Simulation summary

1. Nb3Ru4Ga (R-3m): DFT (PBEsol) density of states within about 0.4 eV of the Fermi level 0.876 states/eV per atom
2. orthorhombic BaCaCuN (Cmcm, no. 63): DFT (PBEsol) shear modulus (Hill average) 25.34 GPa, Young's modulus (Hill average) 63.69 GPa, highest zone-centre vibration of the computed cell 398.9 cm⁻¹, Poisson's ratio (Hill average) 0.257, longitudinal speed of sound in a polycrystal 4.050 km/s, transverse speed of sound in a polycrystal 2.316 km/s
3. orthorhombic Y<sub>2</sub>NiGe<sub>6</sub>(010) surface (Amm2, no. 38), slab thickness = 4.0 Å: r2SCAN+SOC (remark: doubtful: it includes the strain energy of another functional's geometry) surface energy 1.04 J/m²
4. monoclinic Co<sub>2</sub>Pt<sub>5</sub>Ni<sub>3</sub>(100) surface (C2/m, no. 12), slab thickness = 16.3 Å: DFT (r2SCAN) net moment 0.89 μB per atom
5. rhombohedral La<sub>2</sub>FeZnO<sub>6</sub> (R-3, no. 148), Ti<sub>La</sub>, substitution level 1/8: DFT (PBEsol) density of states within about 0.4 eV of the Fermi level 0.391 states/eV per atom, spin polarisation near the Fermi level -72.77 %, net spin moment of the cell 13 μB, largest spin moment on one atom 2.850 μB
6. BaBi2O4 (R-3m), sheet, 1 layer: TASK electron affinity 0.34 eV
7. trigonal ZrTa<sub>5</sub>Al<sub>2</sub>C<sub>4</sub> (P-3m1, no. 164), vanadium incorporated on the tantalum sublattice (site 3 of 3), substitution level 1/20: hybrid DFT (HSE06) substitution energy 0.90 eV
8. PdCu2In (P4/mmm), neutral Cu-on-Pd antisite, 32-atom cell: DFT (PBEsol) density of states within about 0.4 eV of the Fermi level 0.369 states/eV per atom